Osmium at the hafnium position in monoclinic HfO2 [P2_1/c] (total spin moment of 2 μB in the 0 charge state and 1 μB in the -1 charge state) was studied in HISS (remark: such barriers missed their lab check, and real ones can be far lower), where its classical barrier to electron trapping by the defect in charge state 0, from configuration-coordinate curves equals 0.71 eV and its Marcus barrier for electron capture in charge state 0 equals 0.67 eV.
Chromium at the gallium position in β-Ga2O3 (Ga site surrounded by 6 O atoms averaging 2.00 Å away, m_tot(q = +1) = 2 μB, m_tot(q = 0) = 3 μB) was studied in HISS (remark: the host also self-traps holes; such barriers missed their lab check, and real ones can be far lower), where its Eb,p (classical, CC diagram, q = 0 before capture) equals 0.03 eV and its activation barrier for capture of a hole at charge 0, Marcus model equals 0.02 eV.
Cobalt at the gallium position in InGaZnO4 [P2/m] (ordered cation arrangement, net magnetization 4 μB (q = 0), 3 μB (q = -1)) was studied in DD-r²SCAN (remark: such barriers missed their lab check, and real ones can be far lower), where its classical barrier to electron trapping by the defect in charge state 0, from configuration-coordinate curves equals 0.04 eV, its Marcus barrier for electron capture in charge state 0 equals 0.04 eV, its Eb,p (classical, CC diagram, q = -1 before capture) equals 0.52 eV and its activation barrier for capture of a hole at charge -1, Marcus model equals 0.46 eV.
Within HISS, an iron interstitial defect in beta-Si3N4 [P6_3/m] (total spin moment of 3 μB in the +1 charge state and 2 μB in the 0 charge state) (remark: such barriers missed their lab check, and real ones can be far lower) is found to have a classical barrier to electron trapping by the defect in charge state +1, from configuration-coordinate curves of 0.16 eV and a Marcus barrier for electron capture in charge state +1 of 0.13 eV.